First-principles data

We ran SOGGA on Y5NiSe4 (space group I4/m) (+2.4% biaxial strain in the (001) plane) and found that its electronic density of states near the Fermi level (within about 0.2 eV) is 0.761 states/eV per atom. When VCrMnGe (space group F-43m) (uniaxial [110] strain of -2.4%) is calculated with r²SCAN-L (remark: doubtful), the electronic density of states near the Fermi level (within about 0.2 eV) is 0.639 states/eV per atom, the Fermi velocity averaged over the Fermi surface is 2.157 10⁵ m/s, the degree of spin polarisation around E_F is -93.93 % and the maximum local spin moment is 1.546 μB. We ran DFT-PBEsol on Ru4Cu (space group Immm) (+2.4% biaxial strain parallel to (001), zero out-of-plane strain) and found that its electronic density of states near the Fermi level (within about 0.2 eV) is 1.103 states/eV per atom, its total energy per atom referenced to zero strain is 31.46 meV/atom and its mean biaxial stress (tension positive) is 15.19 GPa. We ran PBEsol+SOC on CoNi3Se4 (space group P-43m) (-0.5% biaxial strain in the (110) plane) and found that its electronic density of states near the Fermi level (within about 0.2 eV) is 0.772 states/eV per atom, its maximum local spin moment is 0.996 μB and its maximum absolute site-resolved orbital moment m_orb is 0.037 μB. We ran DFT (LDA) on Ni3Cd (space group Pmm2) (lattice fixed to that of Ni3Ag) and found that its electronic density of states near the Fermi level (within about 0.2 eV) is 1.363 states/eV per atom, its Fermi velocity averaged over the Fermi surface is 1.875 10⁵ m/s, its degree of spin polarisation around E_F is -29.74 % and its maximum local spin moment is 0.208 μB. When Fe2Te3 (ferric telluride) (space group R-3) is calculated with AM05, the electronic density of states near the Fermi level (within about 0.2 eV) is 0.974 states/eV per atom, the degree of spin polarisation around E_F is -16.43 % and the maximum local spin moment is 2.191 μB. When NaInMoF6 (space group P312) is calculated with DFT (r2SCAN) (remark: doubtful: the cell isn't fully relaxed), the electronic density of states near the Fermi level (within about 0.2 eV) is 0.598 states/eV per atom, the degree of spin polarisation around E_F is 100 % and the maximum local spin moment is 1.790 μB. When ScTiFe2C (space group P4/mmm) (lattice fixed to that of ScMnFe2C) is calculated with HSE03, the electronic density of states near the Fermi level (within about 0.2 eV) is 0.429 states/eV per atom, the degree of spin polarisation around E_F is -8.88 % and the maximum local spin moment is 2.606 μB. When Ta5Cr (space group P-3m1) is calculated with DFT (r2SCAN), the electronic density of states near the Fermi level (within about 0.2 eV) is 1.107 states/eV per atom. When W2ZnC (space group R-3m) is calculated with DFT (r2SCAN), the electronic density of states near the Fermi level (within about 0.2 eV) is 0.449 states/eV per atom, the Fermi velocity averaged over the Fermi surface is 3.920 10⁵ m/s, the VRH shear modulus G is 83.14 GPa, the VRH Young's modulus is 222.3 GPa, the elastic constant C11 is 374.6 GPa and the elastic constant C12 is 138.7 GPa. We ran DFT (LDA) on TaMnAl2 (space group P4/mmm) and found that its electronic density of states near the Fermi level (within about 0.2 eV) is 0.592 states/eV per atom, its degree of spin polarisation around E_F is -50.83 % and its maximum local spin moment is 1.772 μB. When In3BP4 (space group R3m) is calculated with DFT (LDA), the electronic density of states near the Fermi level (within about 0.2 eV) is 0.033 states/eV per atom. When U2NiZnSn2 (space group P-6m2) (+3% biaxial strain parallel to (0001), zero out-of-plane strain) is calculated with DFT-PBEsol, the electronic density of states near the Fermi level (within about 0.2 eV) is 1.433 states/eV per atom, the degree of spin polarisation around E_F is 36.70 %, the total energy per atom referenced to zero strain is 25.94 meV/atom and the mean biaxial stress (tension positive) is 6.666 GPa. We ran HSEsol on Mn8Ge (space group I4/mmm) ((001)-plane biaxial strain: -0.8%) and found that its electronic density of states near the Fermi level (within about 0.2 eV) is 0.515 states/eV per atom, its total energy per atom referenced to zero strain is 1.618 meV/atom and its mean biaxial stress (tension positive) is -3.194 GPa. When Sr6In2O (space group Fm-3m) is calculated with DFT (LDA), the electronic density of states near the Fermi level (within about 0.2 eV) is 1.239 states/eV per atom. We ran PBEsol+SOC on In2AlS4 (space group I-4) and found that its electronic density of states near the Fermi level (within about 0.2 eV) is 0.336 states/eV per atom.